DFT results

crystal & space group & system & method & remark & smallest-magnitude principal value of the ²⁹Si hyperfine tensor [MHz] & intermediate-magnitude principal value of the ²⁹Si hyperfine tensor [MHz] & silicon-29 hyperfine interaction along the principal axis of strongest coupling [MHz] \\
\hline
diamond cubic silicon & No. 227 & complex formed by an oxygen interstitial and a substitutional platinum dopant, charge -1, spin 1/2, about Cs symmetry, nucleus: Si with 4 Si at 2.35 to 2.37 Å, 3.81 Å from the atom with the most spin, mean of 2 alike & HSE06 & sensitive to the k-mesh; rough, as it's sensitive to the k-mesh; the isotropic part lacks core polarization & -26.5 & -28.4 & -38.0 \\
low quartz (silica) & - & platinum-for-silicon substitution, charge 0, spin 1, about C2 symmetry, nucleus: Si with 4 O at 1.61 to 1.63 Å, 3.17 Å from the atom with the most spin, mean of 2 alike & HSE06 & the isotropic part lacks core polarization & 4.58 & 5.39 & 5.77 \\
β-Si3N4 & P63/m & O on N's site next to P on Si's site, charge +1, spin 1/2, on the N site with 3 Si at a mean 1.73 Å, about Cs symmetry, nucleus: Si with 4 N at 1.70 to 1.78 Å, 2.89 Å from the atom with the most spin, mean of 2 alike & HSE06 & this charge is never the stable one; the isotropic part lacks core polarization & 2.47 & 3.74 & 4.00 \\
4H-silicon carbide & No. 186 & complex formed by an oxygen-for-carbon substitution and a boron-for-carbon substitution, 4H polytype, charge 0, spin 1/2, on the hexagonal site of C and the quasi-cubic site of C, about Cs symmetry, nucleus: Si with 4 C at 1.86 to 1.89 Å, 2.9 Å from the atom with the most spin, mean of 2 alike & HSE06 & the isotropic part lacks core polarization & -38.7 & -39.7 & -45.1 \\